First-principles data

compound	symmetry	system	theory	remark	result
monoclinic Ge2 La3 Pt4	C2/m	neutral Ge interstitial, 27-atom simulation cell	DFT-PBEsol	-	electronic DOS in a window of about ±0.4 eV centered on the Fermi energy 0.562 states/eV per atom
orthorhombic Ge1 Pt5 Sc2	Pbam	-	r2SCAN-L	-	electronic DOS in a window of about ±0.4 eV centered on the Fermi energy 0.578 states/eV per atom
cubic Cu3 O4 Sr1	Pm-3n	substitutional In impurity at the Cu site, 1 out of 12	vdW-DF-cx	-	electronic DOS in a window of about ±0.4 eV centered on the Fermi energy 0.378 states/eV per atom
cubic silver(I) arsenate	P-43n	substitutional Ti impurity at the As site, 1 out of 4	DFT-PBEsol	-	electronic DOS in a window of about ±0.4 eV centered on the Fermi energy 0.396 states/eV per atom
tetragonal Co1 Mg6 Ni1 O8	P4/mmm	neutral vacancy on the Mg sublattice (site 3 of 3), 32-atom simulation cell	DFT-PBEsol	doubtful: the moment doesn't fit the electron count, so bands are partly filled on this k-mesh	electronic DOS in a window of about ±0.4 eV centered on the Fermi energy 0.346 states/eV per atom; spin polarisation near the Fermi level -42.58 %; M_tot per cell 2.827 Bohr magnetons; largest local spin magnetic moment μ_spin 1.350 Bohr magnetons
tetragonal Al4 Ba2 Ga1 Si3	P-4m2	-	HISS	-	electronic DOS in a window of about ±0.4 eV centered on the Fermi energy 0.283 states/eV per atom
tetragonal Al2 Sc3 Zn1	P4/mmm	-	DFT (r2SCAN)	-	electronic DOS in a window of about ±0.4 eV centered on the Fermi energy 0.510 states/eV per atom
hexagonal gallium(II) telluride	P63/mmc	substitutional Cl impurity at the Ga site, 1 out of 16	HSE06+D3(BJ)	-	electronic DOS in a window of about ±0.4 eV centered on the Fermi energy 0.146 states/eV per atom
orthorhombic Ca2 Pd1 Pt1 Sn4	Amm2	-	vdW-DF3-opt1	-	electronic DOS in a window of about ±0.4 eV centered on the Fermi energy 0.357 states/eV per atom
cubic Ag1 Pd2 Zn1	Fm-3m	neutral vacancy on the Zn sublattice, 32-atom simulation cell	HISS	-	electronic DOS in a window of about ±0.4 eV centered on the Fermi energy 0.147 states/eV per atom
Ti2ZnN MAX phase	-	substitutional Hg impurity at the Zn site, with 12.5% mercury	DFT (r2SCAN)	-	electronic DOS in a window of about ±0.4 eV centered on the Fermi energy 0.491 states/eV per atom
monoclinic B1 In4 Sb5	Cm	neutral vacancy on the Sb sublattice (next to 4 In), 30-atom simulation cell	hybrid DFT (HSE06)	-	electronic DOS in a window of about ±0.4 eV centered on the Fermi energy 0.129 states/eV per atom